transition-state theory on optB88-vdW//r²SCAN+rVV10 (no better than guessing on published processes) gives the initial uptake of Mo(CO)6 after the inhibitor benzenethiol (100 Pa; a full layer wherever it stays) on pristine W(110) compared with an amorphous Si3N4 surface carrying 4.3 NH2 and 4.3 NH groups per nm² (precursor partial pressure 10 Pa) (remark: r2SCAN+rVV10 missed its lab check on sticking probabilities; first steps on ideal surfaces, not a film's selectivity; one patch of a glass that a learned potential made; the slab has a lower form; this approach missed its lab check on selectivity; uptake on W(110) is rough) a base-10 logarithm of the uptake rate on W(110) relative to Si3N4 at 150 °C of 6.9, a base-10 logarithm of the uptake rate on W(110) relative to Si3N4 at 250 °C of 5.2 and a base-10 logarithm of the uptake rate on W(110) relative to Si3N4 at 350 °C of 18.0.